According to DFT-r2SCAN, YRhSi3 (I4mm) has a mean Bader charge (Y) of 1.75 e, a mean Bader charge (Rh) of -1.78 e and a mean Bader charge (Si) of 0.01 e.
At the DFT-r2SCAN level, CaAgP (P4/nmm) shows a mean Bader charge (Ca) of 1.42 e, a mean Bader charge (Ag) of 0.02 e and a mean Bader charge (P) of -1.44 e.
At the r2SCAN+U level, calcium nickel oxide (CaNi2O4) (P2/c, no. 13) shows a mean Bader charge (Ca) of 1.61 e, a mean Bader charge (Ni) of 1.43 e and a mean Bader charge (O) of -1.12 e.
At the DFT-r2SCAN level, LaScCo10 (Pmmm) shows a mean Bader charge (La) of 1.43 e, a mean Bader charge (Sc) of 1.60 e and a mean Bader charge (Co) of -0.30 e.
According to DFT-r2SCAN, cobalt manganese nitride (CoMn3N4) (I-42m, no. 121) has a mean Bader charge (Co) of 1.10 e, a mean Bader charge (Mn) of 1.47 e and a mean Bader charge (N) of -1.38 e.
According to DFT-r2SCAN, intermetallic ScPtZn4 (P6/mmm, no. 191) has a mean Bader charge (Sc) of 1.56 e, a mean Bader charge (Pt) of -1.30 e and a mean Bader charge (Zn) of -0.07 e.
At the DFT-r2SCAN level, Ag8TiS6 (Pna21) shows a mean Bader charge (Ag) of 0.40 e, a mean Bader charge (Ti) of 1.79 e and a mean Bader charge (S) of -0.83 e.
At the DFT-r2SCAN level, intermetallic IrAgZn4 (C2/m, no. 12) shows a mean Bader charge (Ir) of -0.96 e, a mean Bader charge (Ag) of -0.32 e and a mean Bader charge (Zn) of 0.32 e.
According to DFT-r2SCAN, lithium magnesium rhodium hydride (LiMgRhH6) (P-43m, no. 215) has a mean Bader charge (Li) of 0.91 e, a mean Bader charge (Mg) of 1.71 e, a mean Bader charge (Rh) of -0.28 e and a mean Bader charge (H) of -0.39 e.
According to DFT-r2SCAN, VRh6Sb (P4/mmm) has a mean Bader charge (V) of 1.32 e, a mean Bader charge (Rh) of -0.33 e and a mean Bader charge (Sb) of 0.67 e.
At the DFT-r2SCAN level, SrMg2(AsO4)2 (P-1) shows a mean Bader charge (Sr) of 1.70 e, a mean Bader charge (Mg) of 1.77 e, a mean Bader charge (As) of 2.82 e and a mean Bader charge (O) of -1.36 e.
At the r2SCAN+rVV10 level, C16H20N2OS (P-1, no. 2) shows a mean Bader charge (C) of 0.16 e, a mean Bader charge (H) of 0.06 e, a mean Bader charge (O) of -1.26 e, a mean Bader charge (N) of -1.32 e and a mean Bader charge (S) of 0.15 e.
At the r2SCAN+U level, cesium sodium plutonium bromide (Cs2NaPuBr5) (Cmc2_1, no. 36) shows a mean Bader charge (Cs) of 0.84 e, a mean Bader charge (Na) of 0.87 e, a mean Bader charge (Pu) of 1.51 e and a mean Bader charge (Br) of -0.81 e.
According to DFT-r2SCAN, intermetallic Dy3Rh3Ga8 (Immm, no. 71) has a mean Bader charge (Dy) of 1.58 e, a mean Bader charge (Rh) of -0.96 e and a mean Bader charge (Ga) of -0.23 e.
According to DFT-r2SCAN, hafnium tantalum boride (HfTa5B4) (P4/m, no. 83) has a mean Bader charge (Hf) of 1.08 e, a mean Bader charge (Ta) of 0.89 e and a mean Bader charge (B) of -1.38 e.
At the DFT-r2SCAN level, intermetallic Rb5Hg19 (I4/m, no. 87) shows a mean Bader charge (Rb) of 0.78 e and a mean Bader charge (Hg) of -0.20 e.
At the r2SCAN+U level, Cu2UO10As2 (C2/m, no. 12) shows a mean Bader charge (Cu) of 1.32 e, a mean Bader charge (U) of 3.13 e, a mean Bader charge (As) of 2.88 e and a mean Bader charge (O) of -1.15 e.
According to DFT-r2SCAN, intermetallic CuAg2Zn6 (C2/c, no. 15) has a mean Bader charge (Cu) of -0.16 e, a mean Bader charge (Ag) of -0.29 e and a mean Bader charge (Zn) of 0.13 e.
According to DFT-r2SCAN, intermetallic Ca2MgIn (Cmcm, no. 63) has a mean Bader charge (Ca) of 1.27 e, a mean Bader charge (Mg) of 0.50 e and a mean Bader charge (In) of -3.05 e.
At the DFT-r2SCAN level, lanthanum gallium silicide (La8Ga2Si) (C2/m, no. 12) shows a mean Bader charge (La) of 0.70 e, a mean Bader charge (Ga) of -1.78 e and a mean Bader charge (Si) of -2.00 e.
At the r2SCAN+rVV10 level, C10H10N2O7S2Zn2 (C2/c, no. 15) shows a mean Bader charge (N) of -1.36 e, a mean Bader charge (H) of 0.22 e, a mean Bader charge (Zn) of 1.35 e, a mean Bader charge (C) of 0.20 e, a mean Bader charge (O) of -1.34 e and a mean Bader charge (S) of 2.62 e.
According to DFT-r2SCAN, intermetallic SrCu2Sn2 (I4/mmm, no. 139) has a mean Bader charge (Sr) of 1.39 e, a mean Bader charge (Cu) of -0.30 e and a mean Bader charge (Sn) of -0.40 e.
At the DFT-r2SCAN level, lanthanum cobalt germanide (LaCo2Ge) (P6_3/mmc, no. 194) shows a mean Bader charge (La) of 1.34 e, a mean Bader charge (Co) of -0.33 e and a mean Bader charge (Ge) of -0.68 e.
According to DFT-r2SCAN, PtCu4Ag (P-1) has a mean Bader charge (Pt) of -0.68 e, a mean Bader charge (Cu) of 0.18 e and a mean Bader charge (Ag) of -0.02 e.